formula  system  theory  remark  result
SiH3CH3* → CH3* + SiH3* on Si-terminated NbSi2(10-12) with 7.8 CH3O nm⁻² preadsorbed  in-plane cell area 1.53 nm²  harmonic transition-state theory on RPBE//rev-vdW-DF2  the surface itself rearranges; an adsorbed state may be short-lived; the layer rearranges into a higher form than its reference, and a lower one may exist; only an estimate, as no saddle converged; the reactant is unbound in this method, so this means little  log₁₀ of the forward rate constant kf (s⁻¹) at 200 °C -27.6; log₁₀ of the forward rate constant kf (s⁻¹) at 300 °C -21.1; log₁₀ of the forward rate constant kf (s⁻¹) at 400 °C -16.6
amorphous GeS2  one HF molecule, at one cell's lowest site, centred 2.86 Å from the nearest atom of the undisturbed glass, closest contact H to S 2.09 Å, at rest  r2SCAN+rVV10  a learned potential made the glass  maximum guest harmonic frequency in the frozen-host approximation 3380 cm⁻¹; harmonic wavenumber ν̃ of the 2nd highest guest mode in a rigid glass matrix 650 cm⁻¹; guest harm. vib. freq. (3rd highest, glass fixed) 590 cm⁻¹; 4th highest harmonic frequency from the guest-only partial Hessian 190 cm⁻¹; 5th highest harmonic frequency from the guest-only partial Hessian 80 cm⁻¹; 6th highest harmonic frequency from the guest-only partial Hessian 70 cm⁻¹